Simulation summary

Compound; Symmetry; System; Method; Remark; Result
RuSi; Pm3̄m; free-standing wire, 0.47 nm across and running along [100],, wire stoichiometry Ru₂Si₂, 4 atoms in the 1D unit cell; PBEsol on rescaled r²SCAN geometries; this method missed its lab check on elements' work functions; work function Φ 4.16 eV
pseudomorphic Au on Ta(100); -; 3 monolayers; r²SCAN+rVV10; -; "WF 5.19 eV; minimum interatomic distance between the first monolayer and substrate Ta 2.79 Å; Bader charge q per atom, first atomic layer -0.68 e; absolute value of the Hirshfeld-projected spin moment per atom, top layer 0.00 μ_B; E_d − E_F of the surface layer -3.26 eV"
copper (110) surface, bare before adsorption, with 2.8 × 10¹⁴ H atoms/cm² adsorbed; -; 0.72 nm² supercell; r²SCAN+rVV10; this method missed its lab check on level shifts; "WF 4.52 eV; change in surface work function compared with the surface before modification -0.03 eV"
SiH* on Mo(321); -; supercell area of 1.11 nm²; rev-vdW-DF2; -; "work function at an adsorbate density of 11.7 nm⁻² 4.56 eV; average Bader charge per adsorbate at a coverage of 11.7 nm⁻² -0.16 e; work function at an adsorbate density of 12.6 nm⁻² 4.42 eV; average Bader charge per adsorbate at a coverage of 12.6 nm⁻² -0.14 e"
CoSi; P2₁3; free-standing wire, 0.65 nm across and running along [100],, wire stoichiometry Co₇Si₇, 14 atoms in the 1D unit cell; RPBE on rescaled r²SCAN geometries; "this method missed its lab check on elements' work functions; partly reconstructed from the ideal cut"; work function Φ 4.55 eV
Ta; Im3̄m; freestanding 1.81-nm-thick (111)-oriented thin film, 19-atomic-layer-thick film; r²SCAN; "this method missed its lab check on elements' work functions; magnetic here, unlike the bulk, perhaps spuriously"; work function Φ 3.88 eV
coherently strained W on Pt(100); -; 1 ML thick; r²SCAN+rVV10; -; "WF 5.29 eV; minimum interatomic distance between the first monolayer and substrate Pt 2.70 Å; Bader charge q per atom, first atomic layer 0.50 e; absolute value of the Hirshfeld-projected spin moment per atom, top layer 0.00 μ_B; E_d − E_F of the surface layer -0.17 eV"
coherently strained Rh on Mo(110); -; 3-ML overlayer; r²SCAN+rVV10; -; "WF 4.89 eV; minimum interatomic distance between the first monolayer and substrate Mo 2.63 Å; Bader charge q per atom, first atomic layer -0.32 e; absolute value of the Hirshfeld-projected spin moment per atom, top layer 1.22 μ_B; E_d − E_F of the surface layer -1.79 eV"
N(CH₃)₂(ads) on HfN(100), mixed Hf–N termination; -; supercell area of 1.03 nm²; rev-vdW-DF2; the program warned about an electronic state; "work function at an adsorbate density of 3.9 nm⁻² 3.11 eV; average Bader charge per adsorbate at a coverage of 3.9 nm⁻² -0.60 e; work function at an adsorbate density of 4.9 nm⁻² 3.08 eV; average Bader charge per adsorbate at a coverage of 4.9 nm⁻² -0.59 e; work function at an adsorbate density of 5.8 nm⁻² 3.10 eV; average Bader charge per adsorbate at a coverage of 5.8 nm⁻² -0.58 e"
Co; Fm3̄m; freestanding 0.4-nm-thick (111)-oriented thin film, 2-atomic-layer-thick film; r²SCAN on rescaled PBEsol geometries; this method missed its lab check on elements' work functions; work function Φ 4.95 eV
pseudomorphic Ag on Ru(0001); -; 1 monolayer; r²SCAN+rVV10; -; "WF 4.68 eV; minimum interatomic distance between the first monolayer and substrate Ru 2.89 Å; Bader charge q per atom, first atomic layer -0.04 e; absolute value of the Hirshfeld-projected spin moment per atom, top layer 0.00 μ_B; E_d − E_F of the surface layer -4.55 eV"
initially bare Al(110), after adsorbing 1.1 Cl per nm²; -; 0.90 nm² cell; rev-vdW-DF2//r²SCAN+rVV10; r2SCAN+rVV10 missed its lab check on level shifts; "WF 4.76 eV; change in surface work function compared with the surface before modification 0.50 eV"